Calculated properties

- amorphous indium-gallium oxide (1:2 In:Ga), O atom (neighbours Ga at 1.78 Å (which has 4 O), In at 2.12 Å (6 O), In at 2.22 Å (6 O)), defect-free, quenched sample 8, 1 eV broadening, energy scale calibrated to ZnO's measured peak: r2SCAN with a full core hole (remark: such values missed their lab check; a learned potential made the glass) onset of the O K-edge absorption (where the cross-section reaches 0.25 Mb) 531.43 eV, centroid of the O K-edge absorption (over 528 to 548 eV) 538.45 eV, peak energy of the O K-edge absorption (1st of 3 peaks) 534.0 eV, peak energy of the O K-edge absorption (2nd of 3 peaks) 536.6 eV, peak energy of the O K-edge absorption (3rd of 3 peaks) 545.1 eV
- amorphous indium-zinc oxide (1:5 In:Zn), O atom (of a hydroxyl; neighbours Zn at 2.04 Å (which has 4 O), Zn at 2.13 Å (4 O), Zn at 2.17 Å (5 O); H at 0.975 Å; 0.97 Å from the defect) at interstitial H (charge +1; as a hydroxyl; nearest metals Zn at 2.4 Å, Zn at 2.4 Å, Zn at 2.5 Å, Zn at 2.8 Å and Zn at 2.8 Å), 1 eV broadening, energy scale calibrated to ZnO's measured peak: LAK with a full core hole on r2SCAN geometries (remark: such values missed their lab check; a learned potential made the glass) onset of the O K-edge absorption (where the cross-section reaches 0.25 Mb) 533.40 eV, centroid of the O K-edge absorption (over 528 to 548 eV) 539.06 eV, peak energy of the O K-edge absorption (1st of 3 peaks) 536.1 eV, peak energy of the O K-edge absorption (2nd of 3 peaks) 538.8 eV, peak energy of the O K-edge absorption (3rd of 3 peaks) 542.5 eV
- melt-quenched amorphous InGaZnO<sub>4</sub> (quench rate 3 K/ps), O atom (neighbours Ga at 1.83 Å (which has 4 O), Zn at 1.98 Å (4 O), Zn at 2.04 Å (5 O), In at 2.63 Å (6 O)), defect-free, quenched sample 8, 1 eV broadening, energy scale calibrated to ZnO's measured peak: LAK with a full core hole on r2SCAN geometries (remark: such values missed their lab check; a learned potential made the glass) onset of the O K-edge absorption (where the cross-section reaches 0.25 Mb) 531.98 eV, centroid of the O K-edge absorption (over 528 to 548 eV) 538.48 eV, peak energy of the O K-edge absorption (1st of 3 peaks) 534.5 eV, peak energy of the O K-edge absorption (2nd of 3 peaks) 538.0 eV, peak energy of the O K-edge absorption (3rd of 3 peaks) 544.2 eV
- amorphous oxide with a metal composition of In:Ga:Zn = 2:1:1, O atom (neighbours Ga at 1.89 Å (which has 4 O), In at 2.09 Å (5 O), In at 2.11 Å (5 O)), defect-free, quenched sample 6, 1 eV broadening, energy scale calibrated to ZnO's measured peak: r2SCAN with half a core hole (remark: such values missed their lab check; a learned potential made the glass) onset of the O K-edge absorption (where the cross-section reaches 0.25 Mb) 531.72 eV, centroid of the O K-edge absorption (over 528 to 548 eV) 538.78 eV, peak energy of the O K-edge absorption (1st of 2 peaks) 532.9 eV, peak energy of the O K-edge absorption (2nd of 2 peaks) 538.7 eV
- amorphous gallium-zinc oxide (5:1 Ga:Zn), O atom (neighbours Ga at 1.89 Å (which has 4 O), Ga at 1.91 Å (5 O), Ga at 2.05 Å (5 O); 2.55 Å from the defect) at an O vacancy (charge +2; the missing O was bonded to 3 Ga and 1 Zn; nearest metals Ga at 1.9 Å, Ga at 2.3 Å, Zn at 2.5 Å, Ga at 2.8 Å and Ga at 3.0 Å), 1 eV broadening, energy scale calibrated to ZnO's measured peak: LAK with a full core hole on r2SCAN geometries (remark: such values missed their lab check; a learned potential made the glass; includes a lasting rearrangement of the glass) onset of the O K-edge absorption (where the cross-section reaches 0.25 Mb) 532.53 eV, centroid of the O K-edge absorption (over 528 to 548 eV) 538.42 eV, peak energy of the O K-edge absorption (1st of 3 peaks) 534.2 eV, peak energy of the O K-edge absorption (2nd of 3 peaks) 536.5 eV, peak energy of the O K-edge absorption (3rd of 3 peaks) 546.9 eV
- amorphous gallium-zinc oxide (1:5 Ga:Zn), O atom (neighbours Zn at 1.96 Å (which has 4 O), Zn at 1.97 Å (3 O), Zn at 2.05 Å (4 O), Zn at 2.09 Å (4 O); 2.95 Å from the defect) at an O vacancy (charge 0; the missing O was bonded to 2 Ga and 1 Zn; nearest metals Ga at 1.6 Å, Ga at 1.8 Å, Zn at 2.5 Å, Zn at 3.0 Å and Zn at 3.4 Å), 1 eV broadening, energy scale calibrated to ZnO's measured peak: r2SCAN with a full core hole (remark: such values missed their lab check; a learned potential made the glass) onset of the O K-edge absorption (where the cross-section reaches 0.25 Mb) 531.66 eV, centroid of the O K-edge absorption (over 528 to 548 eV) 538.80 eV, peak energy of the O K-edge absorption (1st of 3 peaks) 533.5 eV, peak energy of the O K-edge absorption (2nd of 3 peaks) 539.0 eV, peak energy of the O K-edge absorption (3rd of 3 peaks) 544.2 eV
- amorphous indium-gallium oxide (2:1 In:Ga), O atom (neighbours Ga at 1.97 Å (which has 4 O), Ga at 2.10 Å (5 O), In at 2.12 Å (6 O), In at 2.23 Å (7 O); 1.89 Å from the defect) at an O vacancy (charge +2; the missing O was bonded to 2 In and 1 Ga; nearest metals Ga at 2.0 Å, In at 2.3 Å, In at 2.5 Å, Ga at 2.7 Å and In at 3.0 Å), 1 eV broadening, energy scale calibrated to ZnO's measured peak: LAK with a full core hole on r2SCAN geometries (remark: such values missed their lab check; a learned potential made the glass) onset of the O K-edge absorption (where the cross-section reaches 0.25 Mb) 532.30 eV, centroid of the O K-edge absorption (over 528 to 548 eV) 538.37 eV, peak energy of the O K-edge absorption (1st of 2 peaks) 534.2 eV, peak energy of the O K-edge absorption (2nd of 2 peaks) 540.4 eV
- amorphous In-Ga-Zn oxide (In:Ga:Zn = 3:1:1), O atom (neighbours In at 2.05 Å (which has 6 O), In at 2.12 Å (6 O), In at 2.15 Å (6 O), In at 2.53 Å (6 O)), defect-free, quenched sample 7, 1 eV broadening, energy scale calibrated to ZnO's measured peak: r2SCAN with a full core hole (remark: such values missed their lab check; a learned potential made the glass) onset of the O K-edge absorption (where the cross-section reaches 0.25 Mb) 531.80 eV, centroid of the O K-edge absorption (over 528 to 548 eV) 538.45 eV, peak energy of the O K-edge absorption (1st of 2 peaks) 533.4 eV, peak energy of the O K-edge absorption (2nd of 2 peaks) 538.7 eV
- amorphous oxide with a metal composition of In:Ga:Zn = 10:1:1, O atom (neighbours In at 2.09 Å (which has 5 O), In at 2.15 Å (5 O), In at 2.18 Å (6 O)), defect-free, quenched sample 1, 1 eV broadening, energy scale calibrated to ZnO's measured peak: r2SCAN with a full core hole (remark: such values missed their lab check; a learned potential made the glass) onset of the O K-edge absorption (where the cross-section reaches 0.25 Mb) 531.22 eV, centroid of the O K-edge absorption (over 528 to 548 eV) 538.32 eV, peak energy of the O K-edge absorption (1st of 2 peaks) 532.9 eV, peak energy of the O K-edge absorption (2nd of 2 peaks) 540.0 eV
- amorphous gallium-zinc oxide (1:1 Ga:Zn), O atom (neighbours Ga at 1.79 Å (which has 4 O), Zn at 1.94 Å (5 O), Zn at 1.95 Å (4 O)), defect-free, quenched sample 2, 1 eV broadening, energy scale calibrated to ZnO's measured peak: LAK with a full core hole on r2SCAN geometries (remark: such values missed their lab check; a learned potential made the glass) onset of the O K-edge absorption (where the cross-section reaches 0.25 Mb) 532.04 eV, centroid of the O K-edge absorption (over 528 to 548 eV) 538.56 eV, peak energy of the O K-edge absorption (1st of 3 peaks) 535.6 eV, peak energy of the O K-edge absorption (2nd of 3 peaks) 537.6 eV, peak energy of the O K-edge absorption (3rd of 3 peaks) 543.8 eV
- amorphous Ga-Zn oxide (Ga:Zn = 2:1), O atom (neighbours Ga at 1.83 Å (which has 4 O), Ga at 1.86 Å (4 O), Zn at 1.89 Å (4 O)), defect-free, quenched sample 5, 1 eV broadening, energy scale calibrated to ZnO's measured peak: r2SCAN with a full core hole (remark: such values missed their lab check; a learned potential made the glass) onset of the O K-edge absorption (where the cross-section reaches 0.25 Mb) 533.03 eV, centroid of the O K-edge absorption (over 528 to 548 eV) 538.73 eV, peak energy of the O K-edge absorption (1st of 3 peaks) 534.9 eV, peak energy of the O K-edge absorption (2nd of 3 peaks) 537.2 eV, peak energy of the O K-edge absorption (3rd of 3 peaks) 543.8 eV
- amorphous In-Ga-Zn oxide (In:Ga:Zn = 2:3:1), O atom (neighbours Ga at 1.86 Å (which has 4 O), Ga at 1.91 Å (4 O), In at 2.10 Å (5 O); 1.48 Å from the defect) at an O vacancy (charge +2; the missing O was bonded to 1 In and 2 Ga; nearest metals Ga at 1.9 Å, In at 2.0 Å, Ga at 2.2 Å, In at 2.9 Å and Ga at 3.6 Å), 1 eV broadening, energy scale calibrated to ZnO's measured peak: r2SCAN with half a core hole (remark: such values missed their lab check; a learned potential made the glass; includes a lasting rearrangement of the glass) onset of the O K-edge absorption (where the cross-section reaches 0.25 Mb) 532.30 eV, centroid of the O K-edge absorption (over 528 to 548 eV) 538.96 eV, peak energy of the O K-edge absorption (1st of 4 peaks) 533.8 eV, peak energy of the O K-edge absorption (2nd of 4 peaks) 535.8 eV, peak energy of the O K-edge absorption (3rd of 4 peaks) 538.6 eV, peak energy of the O K-edge absorption (4th of 4 peaks) 545.6 eV
- amorphous In-Ga-Zn oxide (In:Ga:Zn = 3:2:1), O atom (neighbours In at 2.07 Å (which has 5 O), In at 2.10 Å (4 O), In at 2.13 Å (5 O)), defect-free, quenched sample 2, 1 eV broadening, energy scale calibrated to ZnO's measured peak: LAK with a full core hole on r2SCAN geometries (remark: such values missed their lab check; a learned potential made the glass) onset of the O K-edge absorption (where the cross-section reaches 0.25 Mb) 531.44 eV, centroid of the O K-edge absorption (over 528 to 548 eV) 538.15 eV, peak energy of the O K-edge absorption (1st of 3 peaks) 532.8 eV, peak energy of the O K-edge absorption (2nd of 3 peaks) 537.6 eV, peak energy of the O K-edge absorption (3rd of 3 peaks) 545.0 eV
- amorphous In-Ga-Zn oxide (In:Ga:Zn = 4:2:3), O atom (neighbours Ga at 1.86 Å (which has 4 O), Zn at 1.99 Å (4 O), In at 2.12 Å (6 O), Zn at 2.13 Å (4 O)), defect-free, quenched sample 6, 1 eV broadening, energy scale calibrated to ZnO's measured peak: LAK with a full core hole on r2SCAN geometries (remark: such values missed their lab check; a learned potential made the glass) onset of the O K-edge absorption (where the cross-section reaches 0.25 Mb) 532.57 eV, centroid of the O K-edge absorption (over 528 to 548 eV) 538.30 eV, peak energy of the O K-edge absorption (1st of 3 peaks) 535.9 eV, peak energy of the O K-edge absorption (2nd of 3 peaks) 537.7 eV, peak energy of the O K-edge absorption (3rd of 3 peaks) 543.2 eV
- amorphous In-Zn oxide (In:Zn = 1:1), O atom (neighbours Zn at 1.98 Å (which has 4 O), Zn at 2.00 Å (4 O), In at 2.10 Å (4 O), In at 2.39 Å (6 O)), defect-free, quenched sample 6, 1 eV broadening, energy scale calibrated to ZnO's measured peak: r2SCAN with a full core hole (remark: such values missed their lab check; a learned potential made the glass) onset of the O K-edge absorption (where the cross-section reaches 0.25 Mb) 531.74 eV, centroid of the O K-edge absorption (over 528 to 548 eV) 538.47 eV, peak energy of the O K-edge absorption (1st of 4 peaks) 533.9 eV, peak energy of the O K-edge absorption (2nd of 4 peaks) 535.7 eV, peak energy of the O K-edge absorption (3rd of 4 peaks) 538.4 eV, peak energy of the O K-edge absorption (4th of 4 peaks) 547.2 eV
- amorphous oxide with a metal composition of In:Ga:Zn = 4:1:1, O atom (neighbours Ga at 1.80 Å (which has 4 O), In at 2.08 Å (5 O), In at 2.11 Å (6 O)), defect-free, quenched sample 5, 1 eV broadening, energy scale calibrated to ZnO's measured peak: LAK with a full core hole on r2SCAN geometries (remark: such values missed their lab check; a learned potential made the glass) onset of the O K-edge absorption (where the cross-section reaches 0.25 Mb) 532.08 eV, centroid of the O K-edge absorption (over 528 to 548 eV) 538.36 eV, peak energy of the O K-edge absorption (1st of 3 peaks) 534.0 eV, peak energy of the O K-edge absorption (2nd of 3 peaks) 539.2 eV, peak energy of the O K-edge absorption (3rd of 3 peaks) 541.6 eV
- amorphous oxide with a metal composition of In:Ga:Zn = 1:3:2, random O atom, defect-free: r2SCAN with a full core hole (remark: such values missed their lab check; a learned potential made the glass) onset of the O K-edge absorption (where the cross-section reaches 0.25 Mb, with 1 eV broadening, calibrated to ZnO's measured peak, mean over 64 sites) 532.41 eV, onset of the O K-edge absorption (where the cross-section reaches 0.25 Mb, with 1 eV broadening, calibrated to ZnO's measured peak, lowest of 64 sites) 531.23 eV, onset of the O K-edge absorption (where the cross-section reaches 0.25 Mb, with 1 eV broadening, calibrated to ZnO's measured peak, highest of 64 sites) 533.34 eV, scatter (1σ) of the onset of the O K-edge absorption (over 64 sites) 0.46 eV, onset of the O K-edge absorption (where the cross-section reaches 0.25 Mb, with 1 eV broadening, calibrated to ZnO's measured peak, mean over the 17 sites where it's bonded to 2 Ga and 1 Zn) 532.66 eV, onset of the O K-edge absorption (where the cross-section reaches 0.25 Mb, with 1 eV broadening, calibrated to ZnO's measured peak, mean over the 7 sites where it's bonded to 3 Ga) 532.95 eV
- amorphous In-Zn oxide (In:Zn = 1:3), O atom (of a hydroxyl; neighbours Zn at 1.99 Å (which has 4 O), Zn at 1.99 Å (4 O), Zn at 1.99 Å (4 O); H at 1.033 Å; 1.03 Å from the defect) at interstitial H (charge +1; as a hydroxyl; nearest metals Zn at 2.4 Å, Zn at 2.4 Å, Zn at 2.5 Å, Zn at 2.5 Å and In at 3.0 Å), 1 eV broadening, energy scale calibrated to ZnO's measured peak: r2SCAN with a full core hole (remark: such values missed their lab check; a learned potential made the glass; includes a lasting rearrangement of the glass) onset of the O K-edge absorption (where the cross-section reaches 0.25 Mb) 533.62 eV, centroid of the O K-edge absorption (over 528 to 548 eV) 539.84 eV, peak energy of the O K-edge absorption (1st of 2 peaks) 535.5 eV, peak energy of the O K-edge absorption (2nd of 2 peaks) 540.4 eV
- amorphous In-Zn oxide (In:Zn = 1:2), O atom (neighbours Zn at 2.00 Å (which has 4 O), Zn at 2.01 Å (4 O), Zn at 2.06 Å (4 O), In at 2.06 Å (4 O); 2.26 Å from the defect) at an O vacancy (charge +2; the missing O was bonded to 2 In and 2 Zn; nearest metals Zn at 2.2 Å, In at 2.5 Å, In at 2.6 Å, Zn at 2.7 Å and Zn at 3.1 Å), 1 eV broadening, energy scale calibrated to ZnO's measured peak: r2SCAN with a full core hole (remark: such values missed their lab check; a learned potential made the glass) onset of the O K-edge absorption (where the cross-section reaches 0.25 Mb) 531.68 eV, centroid of the O K-edge absorption (over 528 to 548 eV) 538.48 eV, peak energy of the O K-edge absorption (1st of 2 peaks) 534.9 eV, peak energy of the O K-edge absorption (2nd of 2 peaks) 542.6 eV
- amorphous indium-zinc oxide (2:1 In:Zn), O atom (neighbours In at 2.09 Å (which has 5 O), In at 2.13 Å (6 O), In at 2.22 Å (6 O), In at 2.23 Å (6 O)), defect-free, quenched sample 2, 1 eV broadening, energy scale calibrated to ZnO's measured peak: LAK with a full core hole on r2SCAN geometries (remark: such values missed their lab check; a learned potential made the glass) onset of the O K-edge absorption (where the cross-section reaches 0.25 Mb) 531.98 eV, centroid of the O K-edge absorption (over 528 to 548 eV) 538.25 eV, peak energy of the O K-edge absorption (1st of 2 peaks) 533.6 eV, peak energy of the O K-edge absorption (2nd of 2 peaks) 537.6 eV
- amorphous In-Ga-Zn oxide (In:Ga:Zn = 1:4:1), O atom (neighbours Ga at 1.83 Å (which has 4 O), Ga at 1.90 Å (5 O), Zn at 2.20 Å (5 O)), defect-free, quenched sample 4, rearranged to a lower form, 1 eV broadening, energy scale calibrated to ZnO's measured peak: LAK with a full core hole on r2SCAN geometries (remark: such values missed their lab check; a learned potential made the glass) onset of the O K-edge absorption (where the cross-section reaches 0.25 Mb) 532.19 eV, centroid of the O K-edge absorption (over 528 to 548 eV) 538.44 eV, peak energy of the O K-edge absorption (1st of 2 peaks) 534.9 eV, peak energy of the O K-edge absorption (2nd of 2 peaks) 539.8 eV
- amorphous In-Ga oxide (In:Ga = 1:1), O atom (neighbours Ga at 1.91 Å (which has 5 O), In at 2.09 Å (6 O), In at 2.11 Å (5 O)), defect-free, quenched sample 5, 1 eV broadening, energy scale calibrated to ZnO's measured peak: r2SCAN with half a core hole (remark: such values missed their lab check; a learned potential made the glass) onset of the O K-edge absorption (where the cross-section reaches 0.25 Mb) 531.56 eV, centroid of the O K-edge absorption (over 528 to 548 eV) 538.88 eV, peak energy of the O K-edge absorption (1st of 2 peaks) 533.2 eV, peak energy of the O K-edge absorption (2nd of 2 peaks) 540.5 eV
- amorphous oxide with a metal composition of In:Ga:Zn = 2:1:2, O atom (neighbours Ga at 1.89 Å (which has 5 O), Zn at 1.90 Å (4 O), Zn at 1.91 Å (5 O); 3.95 Å from the defect) at an O vacancy (charge 0; the missing O was bonded to 1 In and 3 Zn; nearest metals Zn at 1.5 Å, In at 1.9 Å, Zn at 2.3 Å, Zn at 2.5 Å and Zn at 3.7 Å), 1 eV broadening, energy scale calibrated to ZnO's measured peak: r2SCAN with half a core hole (remark: such values missed their lab check; a learned potential made the glass) onset of the O K-edge absorption (where the cross-section reaches 0.25 Mb) 531.72 eV, centroid of the O K-edge absorption (over 528 to 548 eV) 539.19 eV, peak energy of the O K-edge absorption (1st of 5 peaks) 536.1 eV, peak energy of the O K-edge absorption (2nd of 5 peaks) 538.6 eV, peak energy of the O K-edge absorption (3rd of 5 peaks) 541.0 eV, peak energy of the O K-edge absorption (4th of 5 peaks) 542.7 eV
- amorphous gallium-zinc oxide (1:2 Ga:Zn), O atom (neighbours Ga at 1.85 Å (which has 4 O), Zn at 1.97 Å (3 O), Zn at 2.06 Å (3 O), Zn at 2.09 Å (5 O); 2.75 Å from the defect) at an O vacancy (charge 0; the missing O was bonded to 1 Ga and 2 Zn; nearest metals Ga at 1.5 Å, Zn at 1.6 Å, Zn at 2.0 Å, Ga at 3.1 Å and Zn at 3.6 Å), 1 eV broadening, energy scale calibrated to ZnO's measured peak: LAK with a full core hole on r2SCAN geometries (remark: such values missed their lab check; a learned potential made the glass) onset of the O K-edge absorption (where the cross-section reaches 0.25 Mb) 531.90 eV, centroid of the O K-edge absorption (over 528 to 548 eV) 538.69 eV, peak energy of the O K-edge absorption (1st of 2 peaks) 537.0 eV, peak energy of the O K-edge absorption (2nd of 2 peaks) 541.9 eV